Computed values

r2SCAN+rVV10 run on rhombohedral thallium mercury protactinium iodide Tl2HgPaI6 (space group R3, rhombohedral) finished: average Bader charge of Tl = 0.61 e, average Bader charge of Hg = -0.01 e, average Bader charge of Pa = 2.09 e, average Bader charge of I = -0.55 e
r2SCAN+rVV10 run on monoclinic rubidium potassium silver antimonide RbKAgSb (space group P2_1/m, monoclinic) finished: average Bader charge of Rb = 0.73 e, average Bader charge of K = 0.74 e, average Bader charge of Ag = -0.34 e, average Bader charge of Sb = -1.13 e
r2SCAN+U+rVV10 run on CaCr2F12 (space group P-1) finished: average Bader charge of Ca = 1.72 e, average Bader charge of Cr = 2.49 e, average Bader charge of F = -0.56 e
r2SCAN+rVV10 run on monoclinic C26H36N2O10Zn (space group C2, monoclinic) finished: average Bader charge of N = -1.11 e, average Bader charge of H = 0.16 e, average Bader charge of Zn = 1.40 e, average Bader charge of C = 0.30 e, average Bader charge of O = -1.26 e